Dy-doped m-HfO<sub>2</sub> (P21/c), 6.25 cat% Dy, with 1.56% compensating O vacancies, zero external stress, random alloy modelled by one Hf<sub>30</sub>Dy<sub>2</sub>O<sub>63</sub> SQS
functional: HSE06 on r2SCAN+rVV10 geometries
remark: not checked against measurements
energy relative to the polar orthorhombic Pca2_1 phase: -61.5 meV per formula unit

Ba-doped m-HfO<sub>2</sub> (P21/c), 9.38 cat% Ba, with 4.69% compensating O vacancies, zero external stress, random alloy modelled by one Hf<sub>29</sub>Ba<sub>3</sub>O<sub>61</sub> SQS
functional: LDA
remark: not checked against measurements; a more distorted form of the stress-free polar phase is lower
energy relative to the polar orthorhombic Pca2_1 phase: -44.6 meV per formula unit